Calculated properties

When interstitial Ti in HfZrO4 (Cmmm) is calculated with r2SCAN (remark: this charge state isn't settled), the QTAIM charge of the Ti atom with the defect in the 0 charge state is 1.35 e.

When Ti on Ge's site in α-GeSe (Pnma) is calculated with r²SCAN+rVV10, the QTAIM charge of the Ti atom with the defect in the +2 charge state is 1.67 e, the QTAIM charge of the Ti atom with the defect in the +1 charge state is 1.54 e, the QTAIM charge of the Ti atom with the defect in the 0 charge state is 1.36 e and the QTAIM charge of the Ti atom with the defect in the -2 charge state is 1.32 e.

We ran r²SCAN+rVV10 on a top Ti atom (originally bonded to 5 O) carrying 4 OCH3 (the surface has 4 H on its O atoms) on bare anatase TiO2(101) surface (1.55 nm² cell) (remark: a state may be metastable) and found that its Bader charge of the Ti atom is 2.31 e, its total net charge on the ligands (Bader) is -2.15 e, its outward displacement of the Ti atom is 2.48 Å, its shortest surface bond of the Ti atom is 2.19 Å and its number of surface atoms still bonded to the Ti atom is 2.

When titanium on the indium site (Ti_In) in zinc indium gallium oxide ZnInGaO4 (No. 160) is calculated with r2SCAN, the QTAIM charge of the Ti atom with the defect in the +1 charge state is 2.39 e.

When a titanium interstitial (Ti_i) in wurtzite AlN (No. 186) is calculated with r2SCAN, the QTAIM charge of the Ti atom with the defect in the +4 charge state is 1.93 e, the QTAIM charge of the Ti atom with the defect in the +3 charge state is 1.61 e, the QTAIM charge of the Ti atom with the defect in the +2 charge state is 1.24 e, the QTAIM charge of the Ti atom with the defect in the +1 charge state is 0.79 e and the QTAIM charge of the Ti atom with the defect in the 0 charge state is 0.12 e.

When a titanium interstitial (Ti_i) in wurtzite CdSe (No. 186) is calculated with r²SCAN+rVV10, the QTAIM charge of the Ti atom with the defect in the +3 charge state is 1.60 e and the QTAIM charge of the Ti atom with the defect in the +2 charge state is 1.36 e.

When interstitial Ti in CaF2 (Fm-3m) is calculated with r2SCAN (remark: the guest may have taken a host atom's site), the QTAIM charge of the Ti atom with the defect in the +4 charge state is 2.56 e and the QTAIM charge of the Ti atom with the defect in the +3 charge state is 2.19 e.

When titanium at a substitutional site (Ti_Ge) in alpha-Ge is calculated with r2SCAN, the QTAIM charge of the Ti atom with the defect in the 0 charge state is 1.31 e.

We ran r2SCAN on titanium on the gallium site (Ti_Ga) in zinc-blende GaAs (No. 216) and found that its QTAIM charge of the Ti atom with the defect in the +1 charge state is 1.55 e, its QTAIM charge of the Ti atom with the defect in the 0 charge state is 1.45 e and its QTAIM charge of the Ti atom with the defect in the -1 charge state is 1.28 e.

When interstitial Ti in 3C-SiC (F-43m) is calculated with r2SCAN (remark: this charge state isn't settled), the QTAIM charge of the Ti atom with the defect in the +2 charge state is 1.38 e, the QTAIM charge of the Ti atom with the defect in the +1 charge state is 1.32 e and the QTAIM charge of the Ti atom with the defect in the 0 charge state is 1.24 e.

We ran r2SCAN on Ti on Li's site in ferroelectric LiTaO3 (R3c) (remark: this charge state isn't settled) and found that its QTAIM charge of the Ti atom with the defect in the +1 charge state is 1.84 e.

When a titanium interstitial (Ti_i) in monoclinic HfO2 is calculated with r2SCAN (remark: this charge state isn't settled), the QTAIM charge of the Ti atom with the defect in the +2 charge state is 1.65 e and the QTAIM charge of the Ti atom with the defect in the 0 charge state is 1.18 e.

When a titanium interstitial (Ti_i) in 2H-MoS2 is calculated with r²SCAN+rVV10, the QTAIM charge of the Ti atom with the defect in the +3 charge state is 1.73 e, the QTAIM charge of the Ti atom with the defect in the +2 charge state is 1.53 e and the QTAIM charge of the Ti atom with the defect in the +1 charge state is 1.41 e.

When titanium on the copper site (Ti_Cu) in cuprite (Cu2O) is calculated with r2SCAN (remark: this charge state isn't settled), the QTAIM charge of the Ti atom with the defect in the +1 charge state is 1.65 e.

We ran r2SCAN on titanium on the tantalum site (Ti_Ta) in B-Ta2O5 (remark: this charge state isn't settled) and found that its QTAIM charge of the Ti atom with the defect in the +1 charge state is 2.33 e.

We ran r²SCAN+rVV10 on titanium on the boron site (Ti_B) in h-BN and found that its QTAIM charge of the Ti atom with the defect in the +1 charge state is 2.02 e, its QTAIM charge of the Ti atom with the defect in the 0 charge state is 1.79 e and its QTAIM charge of the Ti atom with the defect in the -1 charge state is 1.64 e.